Calculated properties

[TM] chromium silver mercury selenide (Cr₄AgHgSe₈) (space group F-43m), two-up, two-down spin sequence: maximum site-projected spin moment = 2.841 Bohr magnetons, ΔE relative to the FM-initialised state = 64.82 meV per Cr atom
[r2SCAN+rVV10] CdFeRh₄Al₂ intermetallic (space group P4/mmm): average volume per atom = 13.9 Å³/atom
[HSE06] AuSb3O6 (space group P2/m), on the lattice of AuBi3O6: calculated E_gap = 1.34 eV
[r2SCAN] hafnium iron copper phosphide (Hf₄FeCuP₂) (space group Pm), uniaxial [001] strain of +2%: average DOS within approximately ±0.2 eV of the Fermi level = 0.560 states/eV per atom, E_strained − E_unstrained = 3.665 meV per atom, uniaxial stress (tension positive) = 3.704 GPa
[PBEsol] SrLi2O2 (space group I41/amd): average volume per atom = 13.4 Å³/atom
[HSE06] Mg4Pt2Ag (space group R-3m), -2.4% biaxial strain in the (0001) plane: calculated E_gap = 0.00 eV
[PBEsol+DMFT] MnCo₈Pt₂Pd intermetallic (space group Amm2): largest long-lived d-shell local moment in the paramagnetic state = 3.681 Bohr magnetons, highest instantaneous on-site magnetic moment of the d electrons = 3.823 Bohr magnetons
[SevenNet-0 (machine-learned potential)] NiPt₂Al₄ intermetallic (space group C2/m): Hill shear modulus = 28.00 GPa, VRH Young's modulus = 77.96 GPa, isotropic Poisson ratio (VRH) = 0.392, v_L (polycrystal) = 4.281 km s⁻¹, transverse sound velocity v_t of the polycrystalline aggregate = 1.802 km s⁻¹, elastic Debye temperature θ_D = 244.3 K
[MACE-MPA-0+D3(BJ) (machine-learned potential)] magnesium zirconium lead oxide (Mg₂ZrPbO₆) (space group R3): average volume per atom = 12.0 Å³/atom
[PET-OMAD-S (machine-learned potential)] BaZnIn intermetallic (space group C2/m): lowest Γ-point phonon frequency excluding acoustic modes (imaginary reported as negative) = 57.35 cm⁻¹
[rev-vdW-DF2] hafnium zirconium tantalum selenide (HfZrTaSe₆) (space group P3m1): formation energy per atom = -1.14 eV atom⁻¹
[SevenNet-l3i5 (machine-learned potential)] strontium tantalum oxide (Sr₂Ta₂O₇) (space group Cmc2₁), (001) in-plane biaxial strain of +2% (remark: doubtful): E_strained − E_unstrained = 9.507 meV per atom, direction-averaged in-plane stress σ_ip (positive for tension) = 5.174 GPa